Simulation summary

[r²SCAN+rVV10] single V atom on suspended 1H-MoS₂ monolayer with three S-column vacancies surrounding a single ring, adsorption site, 75-atom periodic sheet: ε_HOMO relative to E_vac on the atom's side = -5.54 eV, LUMO level, with the atom-side vacuum level as zero = -5.09 eV
[r2SCAN] pentamolybdenum trisilicide (Mo₅Si₃) (I4/mcm, No. 140), W₅Si₃ structure, sheared on the (010) plane in the [001] direction, all other stresses zero: relative volume change at 21% shear strain = 1.7 %, relative volume change at 24.5% shear strain = 2.2 %, relative volume change at 28% shear strain = 2.7 %, relative volume change at 31.5% shear strain = 3.0 %
[ωB97X-D3(BJ)] prereaction complex for the ligand exchange HfH₃I(g) + BH₃(g) → HfH₄(g) + BH₂I(g), calculated as a singlet: H-B MBO (additional reactant–reactant bond) = 0.67, sum of Hirshfeld charges on the atoms of the first reactant = 0.13 e
[r²SCAN+rVV10 on rescaled r²SCAN geometries] iridium monosilicide (IrSi) (Pnma, No. 62), one Br atom captured by the Ir monovacancy, Br adjacent to 6 Si and 1 Ir, including the cost of creating the vacancy, HBr as Br source with H₂ as by-product, elemental reservoir for the removed Ir (remark: not checked against measurements): solution energy E_sol excluding zero-point energy = 4.68 eV, E_sol incl. r2SCAN ZPE = 4.68 eV
[CCSD(T)//ωB97X-D3(BJ)] gas-phase dissociative ionization e⁻ + Se(NHMe)(NEtMe) → Se(NEtMe)⁺ + NHMe + 2 e⁻ (remark: not checked against measurements): thermodynamic threshold (T = 0 K) = 9.54 eV
[r2SCAN] 3C-SiC (F-43m), interstitial C, 3C polytype, charge 0, D2d symmetry, local vibrational mode: the 2nd highest of 2, 2-fold degenerate (remark: the ground state's spin is unsure): mode kinetic energy fraction on the defect C = 0.38, modal kinetic energy fraction (one C at 1.38 Å from the defect C) = 0.38, fraction of the mode's kinetic energy on a Si atom 1.77 Å from the defect's C atom (larger fraction of 2 such atoms) = 0.05, mode kinetic energy fraction on the larger contributor of 2 nearby Si atoms = 0.05, lower of the kinetic energy distribution (KED) fractions for the 2 silicon atoms 1.77 Å from the defect's carbon = 0.05, fraction of the mode's kinetic energy on a nearby Si atom (smaller contribution of 2 such atoms) = 0.05
[harmonic transition-state theory on rev-vdW-DF2] reaction Hf(NH3)CpCl3* → Hf(NH3)CpCl2* + Cl* on Hf/N-terminated HfN(100) (remark: this method missed its lab check on barriers; an adsorbate's ring lies on the surface, and has nearly left its metal): log10 of the forward rate coefficient in s⁻¹ at 200 °C = 5.8, log10 of the forward rate coefficient in s⁻¹ at 300 °C = 6.9, log10 of the forward rate coefficient in s⁻¹ at 400 °C = 7.7
[LAK on r²SCAN geometries] AlN (P63mc) with Sb on 2.78% of the N sites (1.3×10²¹ cm⁻³), periodic array of neutral dopants, at the undoped r2SCAN lattice, no spin-orbit coupling (remark: not checked against measurements): change in VBM energy due to doping, with the host atom cores as reference = -0.163 eV, unfolded spectral weight of the valence band maximum = 85 %, Sb-projected weight of the valence-band edge = 1.6 %, shift of the conduction band minimum on doping, referenced to the host atomic cores = -0.129 eV, spectral weight retained by the conduction band edge = 82 %, Sb character of the CBM = 0.8 %
[rev-vdW-DF2] Cu(dmap)2 adsorbed on Al/Cu-terminated θ-CuAl2(101), dmap: 1-dimethylamino-2-propoxide (remark: a bond is so stretched that an adsorbate may be little more than its pieces; some starts fell apart, so it may be short-lived): ΔZPE of adsorption = 0.01 eV, q_ads (Bader) = -1.71 e, ΔΦ upon adsorption (1 adsorbate per 1.88 nm²) = -1.10 eV, highest harmonic vibrational frequency of the adsorbate = 3036 1/cm
[r2SCAN] O at the Σ3 (112)[11̄0] coherent twin boundary in bcc W, 1.36 solute atoms/nm² (remark: this method missed its lab check): segregation energy at the most stable site, relative to the most stable site in bulk W (negative = bound) = -1.77 eV
[rev-vdW-DF2] bilayer van der Waals heterostructure of CdCl₂ on SnSe₂ with parallel AbC AbC stacking, stacking written from the bottom layer up, anion sites capitalized, lattice mismatch fully accommodated by strain (remark: not checked against measurements): Δφ (electrostatic potential in vacuum, above minus below) = 76.3 mV, interlayer C-mode frequency (rigid-layer approximation) = 15.2 1/cm, interlayer breathing mode of rigid layers = 28.2 1/cm
[rev-vdW-DF2] 2×1-reconstructed (100) face of silicon with one hydrogen atom chemisorbed on every dimer atom, band of the bend of SiH bonded to three Si (the lower in wavenumber of 2 such; 7 modes per cell) at the reacting site after the step Si-H* + Ir(acac)3 → Si-Ir(acac)2* + Hacac, cell covering 1.2 square nanometres (remark: the product may have lower forms): ω_harm (intensity-weighted mean) = 575 1/cm
[r²SCAN+rVV10] bare Ta(110), Mo atom (bonded to 5 Cl, and to 4 Ta of the surface) of intact adsorbed MoCl5, coverage 0.81 per nm² (remark: at best metastable, as a reacted form is lower): Mo-Cl bond length (min) = 2.37 Å, maximum bond distance r_max(Mo–Cl) = 2.57 Å, shortest Mo–Ta bond length to the surface = 2.62 Å, largest Mo(adsorbate)–Ta(surface) bond distance = 2.97 Å, vertical distance above the highest heavy atom of the adsorbate-free surface = 2.0 Å
[CCSD(T)//ωB97X-D3(BJ)] the gas-phase protolysis Rh(NH2)Cl2 + NH3 → Rh(NH2)2Cl + HCl (remark: the same calculation in ωB97M-V missed its lab check on transition metals' reaction enthalpies; a large T1 diagnostic): enthalpy of reaction at 298 K = 2.4 kJ mol⁻¹
[r2SCAN] wurtzite gallium(III) nitride, defect pair of Ga-site Zn and Ga-site Zn, most stable geometry for each charge state (remark: not checked against measurements): lowest principal value of the force dipole tensor at defect charge q = -1, Fermi level at the top of the valence band (positive when it dilates the crystal) = -2.0 eV, P2 (principal elastic dipole components ordered P1 ≤ P2 ≤ P3, positive = expansive), q = -1, EF = E_VBM = 4.3 eV, largest principal value of the elastic dipole tensor in charge state -1 with the Fermi level at the VBM (positive for lattice expansion) = 7.6 eV
[r²SCAN on HSE06 geometries] wurtzite aluminum nitride, defect pair of Al-site Ga and a N vacancy defect, charge +2, spin 1/2, about Cs symmetry, nucleus: Al with 4 N at 1.88 to 1.89 Å, 3.13 Å from the atom with the most spin (remark: the isotropic part lacks core polarization): ²⁷Al Fermi contact coupling A_iso = 11.6 MHz, ²⁷Al anisotropic hyperfine constant b (A∥ = a + 2b) = 0.34 MHz
[PBEsol] bcc Mo bicrystal containing interstitial N at an asymmetric Σ75 boundary, (3 4̄ 0)∥(2 1̄1 10), misoriented by 52.2°, number 133 of 147 candidate sites, most stable first, ranked by a machine-learned force field, solute areal density 0.67 nm⁻² (remark: not checked against measurements): segregation energy relative to the most stable bulk Mo site (negative = bound) = -0.05 eV
[r²SCAN+rVV10] polar orthorhombic (Pca21) Hf₀.₅Zr₀.₅O₂ with Ca on 3.12% of the cation sites and Ta on 6.25% of the cation sites, σ = 0, single SQS configuration, Zr₁₅Hf₁₄Ta₂CaO₆₄: cell volume per cation = 33.49 Å3, avg. polar displacement of anions vs. ideal fluorite lattice sites = 0.287 Å
[r2SCAN] amorphous Ga-Zn oxide (Ga:Zn = 1:5), O atom (bonded to 3 Zn; 3.91 Å from the defect) at interstitial H (charge -1; as a hydroxyl; nearest metals Zn at 2.4 Å, Zn at 2.5 Å, Zn at 2.5 Å, Zn at 2.8 Å and Zn at 3.1 Å) (remark: such values missed their lab check; a learned potential made the glass; it may ionize in a larger cell; metals trap two of the electrons, and in HSE06 such forms are almost never as stable as charge +1): ¹⁷O QCC (C_Q) = 4.60 MHz, electric field gradient asymmetry parameter = 0.39
[r²SCAN-D4/SMD//B3LYP-D4] splitting of the Ge-Ge bond by aqueous F⁻ in the Ge(GeH₃)(OH)₂-GeH₃ cluster representing germanium, plus 4 explicit H2O, etchant conc. 1 M, proceeding associatively (remark: this method missed its lab check): ΔG of the product complex vs. separated reactants (25 °C) = 32.0 kJ mol⁻¹
[rev-vdW-DF2//r²SCAN+rVV10] NiCl2(10-14), ligand transfer Cl* + Sn(acac)2 → acac* + SnCl(acac), which hands acac to a top Ni atom (originally bonded to 5 Cl), 1.44 nm² cell (remark: r2SCAN+rVV10 missed its lab check on barriers; a higher saddle may lie on the way; a lower path may exist; crowded by its periodic images; no saddle was found; the barrier may be largely the molecule's release from another site): largest cumulative energy rise from any state to a later one on the reaction and desorption pathway = 1.14 eV
[DD-r²SCAN] monoclinic HfO2 (P21/c), C on O's site next to La on Hf's site, on the O site with 3 Hf neighbours at a mean 2.08 Å, net spin 1 μB at charge +2 and 2 μB at charge +1, in a metastable form at charge +2 (remark: it has rearranged away from the named sites; one charge is never the lowest (negative U); the host also self-traps holes; such barriers missed their lab check, and real ones can be far lower): nonradiative hole capture barrier in the Marcus approximation, charge state +1 before capture = 0.25 eV
[DD-RSH-CAM] zircon (ZrSiO₄), Si-site Be: d_min(Be–O), q = -1 = 1.61 Å, off-centre displacement of the Be atom at charge -1 = 0.18 Å, d_min(Be–O), q = -2 = 1.65 Å, off-centre displacement of the Be atom at charge -2 = 0.00 Å
[r²SCAN+rVV10] otherwise H-covered Ge(001) with a (2×1) reconstruction, reaction Br* + H* → HBr(g) (recombinative desorption) at neighbouring atoms of two dimers in one row (Ge-Br and Sn-H), cell cross-section 2.56 nm² parallel to the surface (remark: this method missed its lab check on barriers; the saddle may be that of another motion): forward activation energy = 1.76 eV, backward barrier from the adsorbed products = 0.00 eV, max(Ej − Ei) over all states i and later states j of the reaction path, including the desorbed state = 2.12 eV